Computed values

| formula | symmetry | case | functional | remark | result | lab value |
|---|---|---|---|---|---|---|
| Au3Na2KC6 | C2/m | - | DFT-r2SCAN | - | mean electronic relative permittivity 4.367; long-wavelength refractive index (mean over directions) 2.090 | - |
| InGa2BP4 | Pm | - | DFT-r2SCAN | - | mean distance from the P site to its first shell of neighbours 2.276 Å | - |
| Li4HCl2Br | P2/m | - | DFT-r2SCAN | - | mean electron mass 0.46 electron masses | - |
| NbO2 (niobium dioxide) | Cm | - | TM | - | computed band gap 0.00 eV | NbO2 (I41/a): band gap 0.88 eV |
| InGa3PAs3 | R3m | +3% uniaxial strain along [1-100] | GFN1-xTB (tight binding) | - | volume 24.2 Å³ per atom | - |
| B3 beryllium sulfide | - | -1% biaxial strain in the (111) plane | DFT-r2SCAN | - | lattice constant a 4.846 Å; density 2.397 g/cm³; mean distance to the nearest neighbour 2.095 Å; shortest distance from S to its first shell of neighbours 2.095 Å; longest distance from S to its first shell of neighbours 2.110 Å; strain normal to the (111) plane 0.372 % | unstrained BeS (ZnS type, F-43m): density 2.36 g/cm³; unstrained BeS (sphalerite, F-43m): a = 4.865 Å (298 K) |
| cubic rubidium hexaiodotellurate | - | on the lattice of Cs2TeI6 | DFT-PBEsol | without LO-TO splitting | top optical phonon 162 cm⁻¹ | - |
| Mo3WSe8 | P-6m2 | -1.5% uniaxial strain along [11-20] | HSE06+D3(BJ) | - | computed smallest direct gap 1.983 eV; energy relative to the unstrained cell 2.923 meV/atom; uniaxial stress, positive in tension -3.387 GPa | - |